DFT results

| formula | space group | system | functional | remark | result |
|---|---|---|---|---|---|
| tetragonal YSc4Pd5 | P4/mmm | Pt substitutional on Pd (site 2 of 3), 1 in 20 | GGA-PBEsol | - | substitution energy -0.70 eV |
| Pt3Ag7 | - | film with its surfaces parallel to the (110) planes, about 9 Å thick ({111} on the underlying cubic axes), with Cu for the outermost Ag | LDA | - | calculated bandgap energy 0.00 eV |
| monoclinic Sc6Zr3S2O | C2/m | - | GGA-PBEsol | - | density of states within about 0.4 eV of the Fermi energy 0.988 states/eV per atom; maximum zone-centre vibrational frequency of the computational cell 430.5 cm^-1; energy relative to the composition-weighted average of Sc2ZrO and Sc2ZrS in their Cmmm forms 25.33 meV/atom |
| monoclinic K2PtSe2 | C2/m | - | r²SCAN | - | average volume per atom 27.1 A^3/atom |
| hexagonal delafossite ScCuO2 | - | Ir substitutional on Cu, 1 in 8 | HSE | - | substitution energy 2.69 eV |
| sillimanite (Al2SiO5) | - | As substitutional on Si, 1 in 4 | MS0 | - | total spin magnetic moment of the cell 1 Bohr magnetons; largest atomic spin magnetic moment 0.222 Bohr magnetons |
| Ca2MgCo2 | C2/m | - | GGA-PBEsol | - | density of states within about 0.4 eV of the Fermi energy 0.951 states/eV per atom; spin polarisation near the Fermi level -40.11 %; G_VRH 23.76 GPa; VRH-averaged elastic modulus E 62.52 GPa; largest atomic spin magnetic moment 0.934 Bohr magnetons; Hill-averaged Poisson ratio 0.316 |
| zinc-blende MgSe | F-43m | Hf substituting for Mg, 1 in 27 | HSE | doubtful: it includes the strain energy of another functional's geometry | substitution energy 3.11 eV |
| LiH3N3C3O3Cl | R3m | neutral H vacancy, 28-atom cell, from the pure elements | r²SCAN | - | formation energy 2.93 eV |
| rutile GeO2 | P42/mnm | Rh substituting for Ge, 1 in 16 | r²SCAN | - | substitution energy 3.09 eV |
| monoclinic Pd2NiF8 | C2/m | - | HSE | not the ground state; doubtful | total magnetic moment per atom 0.21 μ_B/atom |
| orthorhombic CdZnSSe | Pmn2_1 | (100) facet, 4.0 Å film | r2SCAN+D4 | - | surface formation energy 0.43 J m⁻² |
| orthorhombic Cs2MnSnTe4 | Fddd | (001) facet, 12.7 Å film | GGA-PBEsol | - | E_vac − E_VBM 4.14 eV |
| KSr2BiO5 | Immm | - | r²SCAN | - | electron effective mass 0.58 mₑ |
| HfZrO4 | I41md | Ti substituting for Hf, 1 in 4 | HSE | - | lattice constant a 7.177 angstrom; unit-cell parameter c 10.15 angstrom; average bond length at the dopant site (4 nearest neighbors) 1.868 angstrom; volume change per atom -1.922 % |
| paramontroseite vanadium dioxide | Pnma | Ru substitutional on vanadium, 25% Ru | GGA-PBEsol | - | density of states within about 0.4 eV of the Fermi energy 0.572 states/eV per atom; spin polarisation near the Fermi level 43.69 %; total spin magnetic moment of the cell 1.626 Bohr magnetons; largest atomic spin magnetic moment 0.735 Bohr magnetons |